Computed values

## Cu$_{7}$Pd$_{3}$ (C2/m)
MACE-MPA-0 (machine-learned potential) results
volume: 13.1 Å³ per atom

## Al$_{3}$CoW$_{2}$ (R$\bar{3}$m)
r2SCAN results
volume: 13.5 Å³ per atom

## MgO$_{10}$ (P4/mmm)
LDA results
volume: 9.9 Å³ per atom

## AlGa$_{4}$P$_{5}$ (R3m), ε$_{biax}$ = +0.8% in the (0001) plane
PET-OMAD-S+D3(BJ) (machine-learned potential) results
volume: 19.9 Å³ per atom